Simulation summary

- Ba2CoB2O6 in R-3m: SOGGA calculated bandgap energy 0.0 eV